Compound & Case & Functional & Remark & Result \\
\hline
interstitial O in amorphous In-Zn oxide (In:Zn = 2:1) & charge -2, as an oxide ion, with O bonded to In at 2.05 Å, In at 2.11 Å, In at 2.19 Å & r2SCAN & a learned potential made the glass & highest harmonic wavenumber of the defect's atoms, with the host held 599 cm-1; Bader charge of that O -1.28 e \\
m-phase HfO$_{2}$ (P21/c) with a silicon content of 12.5% of all cations & no applied stress, one SQS realization with cell contents Hf$_{28}$Si$_{4}$O$_{64}$ & PBEsol & not checked against measurements; the monoclinic phase is strongly distorted & calculated band gap (counting any defect levels) 4.06 eV \\
thermal ALD of MoSi2 on Si-terminated tetragonal MoSi2(112) from MoCl5, then SiH3N(CH3)2 & doses: 10 Pa for 2 s then 100 Pa for 10 s, with 5 s purges & a mean-field microkinetic model on optB88-vdW//rev-vdW-DF2 (worse than guessing on published processes) & this model missed its lab check; some by-products' volatility is assumed; saturation is unsure, as dense layers rebuild the surface; etching; that may be false, as this functional puts deposition too far uphill & net Mo growth per cycle (200 °C) -1.9 atoms/nm²; net Si growth per cycle (200 °C) -3.9 atoms/nm² \\
initially clean monoclinic HfO$_{2}$($\bar{1}$11) with 6.9 O per nm² each replaced by 2 Br & surface area of 1.31 nm² per cell & r2SCAN+rVV10 & a rebuilt layer, which a real surface needn't reach & number of broken back bonds in the cell 4 \\
Cl at the (10-12)[1-210] symmetric tilt grain boundary in hcp Ru & 1.46 solute atoms per nm² & PBEsol & the same calculation in r2SCAN missed its lab check & segregation energy from its most stable site in bulk Ru (negative if bound) (most stable site) -1.09 eV \\
gaseous AsOI⁺ & doublet, cation of: iodooxoarsenic & ωB97X-D3(BJ) & - & zero-point energy 0.089 eV \\
[Cu(C$_{2}$H$_{2}$N$_{3}$)$_{2}$]⁻ dissolved in water & linear, singlet, ligand bound by 2 ring N; ligand, in any protonation state: 1,2,4-triazole & B3LYP-D4/C-PCM with no outer waters & - & zero-point energy 256.4 kJ/mol; coordination number of Cu 2 \\
InGaZnO$_{4}$ with an amorphous structure & O atom (bonded to 2 In, 1 Ga and 1 Zn; 3.75 Å from the defect) at an O vacancy (charge +2; the missing O was bonded to 1 In, 1 Ga and 1 Zn; nearest metals In at 2.1 Å, Ga at 2.3 Å, Zn at 2.4 Å, In at 3.0 Å and In at 3.4 Å) & r2SCAN & not checked against measurements; a learned potential made the glass; without the cell's charged background, about 0.2 eV higher per unit of positive charge; with the core hole its sign may differ & initial-state O 1s binding-energy shift (relative to its element's mean in the defect-free film) 0.58 eV; initial-state O 1s binding-energy shift (relative to the same atom without the defect) 0.39 eV \\